First-principles data

amorphous InGaZnO4 surface model (OH coverage = 6.9 nm⁻²), band of the bend of OH bonded to Ga and In (the lower in wavenumber of 2 such; one mode per cell) at the reacting site after the step O-H* + O-Si(SiCl3)Cl2* → (O)2Si(SiCl3)Cl* + HCl (earlier: Si2Cl6 binds at O-H and loses Cl as HCl; SiCl3 = trichlorosilyl), 1.2 nm² supercell / r²SCAN+rVV10 (remark: one small patch, and a learned potential made the glass; the product may have lower forms; less sure, as it couples to atoms that were held) / fraction of the band's vibrational character from the assigned motion: 51 %
bare Ir(111), band of the bend of CH bonded to two C and Pt (mixed with the C-C stretch of CH bonded to two C and Pt; the 2nd highest in wavenumber of 4 such; one mode per cell) at the reacting site after the step Pt(MeCp)Me3 → C9H15Pt* + H* (Pt(MeCp)Me3 dissociates at a C-H bond of the ring's methyl), 1.0 nm² cell / r²SCAN+rVV10 (remark: the product may have lower forms) / fraction of the band's vibrational character from the assigned motion: 70 %
hydroxylated α-Al2O3(0001) slab bearing 15.3 bridging OH per square nanometer of surface, band of the rock of CH3 bonded to N (mixed with the antisymmetric deformation of CH3 bonded to N; the highest in wavenumber of 3 such; one mode per cell) at the reacting site before the step O-H* + O-SiMe2(NMe2)* → (O)2SiMe2* + HNMe2 (earlier: SiMe2(NMe2)2 binds at O-H and loses NMe2 as HNMe2), 1.4 nm² supercell / r²SCAN+rVV10 / fraction of the band's vibrational character from the assigned motion: 62 %
β-Si3N4(0001) with NH2 and NH coverages of 6.0 and 6.0 nm⁻², band of the twist of NH2 bonded to Hf and Si (mixed with the wag of NH2 bonded to Hf and Si; 2 modes per cell) at the reacting site after the step N-H* + HfCl4 → N-HfCl3* + HCl, 1.5 nm² supercell / r²SCAN+rVV10 (remark: the product may have lower forms) / fraction of the band's vibrational character from the assigned motion: 67 %
bare Ru(0001), band of the antisymmetric deformation of CH3 bonded to Ru and Si (mixed with the antisymmetric deformation of CH3 bonded to Si; the higher in wavenumber of 2 such; 2 modes per cell) at the reacting site before the step SiMe3* → SiMe2* + Me* (earlier: SiMe3(NMe2) dissociates at its bond to NMe2), 1.0 nm² cell / r²SCAN+rVV10 / fraction of the band's vibrational character from the assigned motion: 61 %
adsorbate-free GaN(10-10), band of the rock of CH3 bonded to Si (mixed with the antisymmetric Si-C stretch of CH3 bonded to Si; the 2nd highest in wavenumber of 3 such; one mode per cell) at the reacting site after the step SiMe3(NMe2) → SiMe3* + NMe2*, 1.0 nm² supercell / r²SCAN+rVV10 (remark: the product may have lower forms) / fraction of the band's vibrational character from the assigned motion: 64 %
amorphous HfO2 surface model (OH coverage = 6.7 nm⁻²), band of the Hf-O stretch of OH bonded to two Hf (the higher in wavenumber of 2 such; 2 modes per cell) at the reacting site after the step O-HfCl3* + H2O → O-HfCl2(OH)* + HCl (earlier: HfCl4 binds at O-H and loses Cl as HCl), 1.2 nm² supercell / r²SCAN+rVV10 (remark: one small patch, and a learned potential made the glass; the product may have lower forms; less sure, as it couples to atoms that were held) / fraction of the band's vibrational character from the assigned motion: 73 %
clean Co(0001), band of the Co-Mo stretch of Mo bonded to two Cl, four Co and O (mixed with the motion of the slab's own bonds; symmetric Co-O stretch of O bonded to two Co and Mo; one mode per cell) at the reacting site after the step MoO2Cl2 → MoOCl2* + O*, 0.8 nm² supercell / r²SCAN+rVV10 (remark: the product may have lower forms; less sure, as it couples to atoms that were held) / fraction of the band's vibrational character from the assigned motion: 43 %
alpha-cristobalite SiO2 (101) surface carrying 4.9 × 10¹⁴ single silanols/cm², band of the bend of OH bonded to Si (mixed with the Si-O stretch of OH bonded to Si; motion of the slab's own bonds; 2 modes per cell) at the reacting site before the step O-H* + SiMe2(NMe2)2 → O-SiMe(NMe2)2* + CH4, 1.6 nm² supercell / r²SCAN+rVV10 / fraction of the band's vibrational character from the assigned motion: 62 %
otherwise clean Si(111)-2×2 with adatoms, band of the bend of GeH bonded to three Si (mixed with the bend of SiH bonded to four Si; 2 modes per cell) at the reacting site before the step H* + H* → H2(g) (at an adatom and the nearest rest atom (Si-H and Ge-H)), 1.5 nm² supercell / r²SCAN+rVV10 / fraction of the band's vibrational character from the assigned motion: 76 %
half a monolayer of O in threefold-hollow sites on Mo(110), 2×1, band of the in-plane vibration of H bonded to three Mo (mixed with the up-and-down vibration of H bonded to three Mo; the higher in wavenumber of 2 such; one mode per cell) at the reacting site after the step N2H4 → NHNH2* + H* (N2H4 dissociates at a bond to H), 1.1 nm² supercell / r²SCAN+rVV10 (remark: the product may have lower forms) / fraction of the band's vibrational character from the assigned motion: 69 %
zinc-blende ZnS(110) with 1 ML of H2S (one per surface Zn), one-third dissociated into SH and H, band of the rock of SH2 bonded to Zn (mixed with the wag of SH2 bonded to Zn; 3 modes per cell) at the reacting site before the step S-H* + MoO2Cl2 → S-MoO2Cl* + HCl, 1.2 nm² supercell / r²SCAN+rVV10 / fraction of the band's vibrational character from the assigned motion: 72 %